Computed values

* YRh3B2 (No. 191): DFT-r2SCAN density of states within about 0.2 eV of the Fermi level 0.375 states/eV per atom, Drude plasma energy (mean over directions) 4.971 eV, Drude plasma energy (in the basal plane) 2.909 eV, Drude plasma energy (along c) 7.563 eV, resistivity times mean free path, ρλ (mean over directions) 12.49 10⁻¹⁶ Ω m², resistivity times mean free path, ρλ (in the basal plane) 29.94 10⁻¹⁶ Ω m²
* LiAs3 (C2/m): DFT-r2SCAN theoretical band gap 0.00 eV
* ScGaN2 (No. 10), +2.4% (100) biaxial strain, out-of-plane dimension fixed: DFT-PBEsol energy relative to the unstrained cell 18.76 meV/atom, mean in-plane stress, positive in tension 11.46 GPa
* Si2Ge3C (Imm2): SevenNet-l3i5 (machine-learned potential) (remark: doubtful: it relaxed to a cell whose proportions differ from the given one's by over 8%) bulk modulus 73 GPa
* SrZnSi3 (I4mm): DFT-r2SCAN resistivity at 300 K 19.8 μΩ cm
* Mg2Cd2Se2TeS (No. 1): DFT (LDA) volume 26.8 Å³ per atom
* SrTiPt2In (I-4m2): vdW-DF3-opt1 density of states within about 0.2 eV of the Fermi level 1.046 states/eV per atom
* GaPV2O8 (No. 12), fixed AlGaV2O8 cell: SevenNet-l3i5 (machine-learned potential) lowest optical phonon at the zone centre (negative if imaginary) 99.48 cm⁻¹